Calculated properties

[PBEsol+DMFT at 600 K, paramagnetic] NiMgBO4 (Pnma), double counting: following, bands: pbesol, kelvin: 600: gap of the paramagnet by DMFT = 0.4 eV, paramagnet's largest lasting local moment along one axis by DMFT = 0.99 μB, largest instantaneous local moment along one axis by DMFT = 1.35 μB
[DFT-r2SCAN] CaYCuO3 (calcium yttrium copper oxide) (P2_1/m): magnetic moment = 0.00 μB/atom
[DFT-r2SCAN] AgCo3Ru4O12 (silver cobalt ruthenium oxide) (Im-3): largest atomic moment = 1.81 μB, magnetisation = 0.00 T, size of the spin polarisation at Fermi level = 99 %
[PET-OMat, harmonic, on a structure that the potential relaxed and DFT didn't] Y6CrGe (Amm2): lowest optical phonon at Γ (negative if imaginary) by a learned potential = 57 cm⁻¹, highest phonon at Γ without the LO shift by a learned potential = 169 cm⁻¹, lowest phonon among the waves that double the cell (negative if imaginary) by a learned potential = 32 cm⁻¹, most imaginary phonon (negative, or 0 if there is none) by a learned potential = 0 cm⁻¹, top of the phonon spectrum by a learned potential = 187 cm⁻¹, mean phonon frequency by a learned potential = 109 cm⁻¹
[DFT-r2SCAN] Mn2Co5Sn intermetallic (Amm2): largest atomic moment = 3.49 μB, magnetisation = 1.74 T, size of the spin polarisation at Fermi level = 72 %, lead of parallel spins over the best other order = 127 meV per magnetic atom
[DFT-r2SCAN] BaMg2Sb2 (barium magnesium antimonide) (P-3m1): magnetic moment = 0.00 μB/atom
[DFT-r2SCAN] Ti4Fe2Ru7Al (R-3m): formation energy = -0.59 eV/atom
[r2SCAN+rVV10] CuAgSF6 (Cmcm): magnetic moment = 0.00 μB/atom
[DFT-r2SCAN] InGeSi (C2/m): formation energy = 0.02 eV/atom
[diffusion Monte Carlo on cohesion (with LDA's fixed nodes, against r2SCAN+rVV10)] B6S (R-3m): correction by diffusion Monte Carlo to the cohesive energy = -0.28 eV per atom
[HSE06+D3] La2Co2S5 (lanthanum cobalt sulfide) (Pnma): magnetic moment = 0.00 μB/atom
[DFT-r2SCAN] Co4Ni4Pd (I4/mmm): lead of parallel spins over the best other order = 102 meV per magnetic atom
[r2SCAN+rVV10] CrHfO5 (chromium hafnium oxide) (C2): magnetic moment = 0.00 μB/atom
[r2SCAN+rVV10] AuCuGeSe3 (P-1): formation energy = -0.16 eV/atom
[DFT-HSE06] ZnMnSe2 (zinc manganese selenide) (Pmn2_1): calculated least direct gap = 2.52 eV, density = 4.72 g/cm³, energy above competing phases = 10 meV/atom [measured: Zn0.5Mn0.5Se (alloy, wurtzite, P63mc): density 4.7869 g/cm³ (X-ray density, X-ray diffraction)]
[r2SCAN+rVV10] CuNi4Se5 (Pnma): density = 6.96 g/cm³, energy above competing phases = 21 meV/atom, cohesive energy = 4.04 eV/atom, states at Fermi level = 0.31 per eV per atom
[OFR2] MnFeCo2 intermetallic (Fm-3m): density = 8.43 g/cm³, states at Fermi level = 0.44 per eV per atom
[r2SCAN+U] K2NaTiF6 (potassium sodium titanium fluoride) (Immm): formation energy = -3.37 eV/atom
[DFT-r2SCAN] Li2CaNiO3 (lithium calcium nickel oxide) (R3m) (remark: the magnetic order is undecided): magnetic moment = 0.29 μB/atom
[DFT-r2SCAN] Tl2GeS3 (Cmc2_1): volume = 29.6 Å³/atom
[DFT-r2SCAN] Sc6Ir2B (scandium iridium boride) (P-62m): magnetic moment = 0.18 μB/atom
[DFT-r2SCAN] Ti2Zr2Fe3Li5O15 (C2/c): magnetic moment = 0.00 μB/atom
[r2SCAN+rVV10] (203) Cu3AsTe4 surface (Cm): surface energy = 0.33 J/m2
[DFT-r2SCAN] NaIF6 (Fm-3m): bulk modulus = 24 GPa
[DFT-r2SCAN] TiVPt2 (I4/mmm): volume = 14.9 Å³/atom
[DFT-r2SCAN] In2N (indium nitride) (P4/nmm): formation energy = 0.28 eV/atom
[DFT-r2SCAN] Nb5Si2 (niobium silicide) (Cmmm): formation energy = -0.47 eV/atom
[DFT-r2SCAN] Sc2BiTe (scandium bismuth telluride) (P-6m2): density = 6.62 g/cm³, energy above competing phases = -18 meV/atom, cohesive energy = 4.27 eV/atom, states at Fermi level = 0.46 per eV per atom
[DFT-r2SCAN] Ca2OClF (I-4m2): density = 2.68 g/cm³, energy above competing phases = 160 meV/atom, cohesive energy = 5.08 eV/atom
[DFT-r2SCAN] Bi2Pb2Pd5CoSe4 (C2): density = 9.37 g/cm³, energy above competing phases = 44 meV/atom, states at Fermi level = 0.28 per eV per atom
[DFT-HSE06] LiSc2O3 (lithium scandium oxide) (Cmmm): calculated band gap = 0.00 eV
[DFT-r2SCAN] Sr2Y2O5 (strontium yttrium oxide) (P2_1/m): volume = 15.4 Å³/atom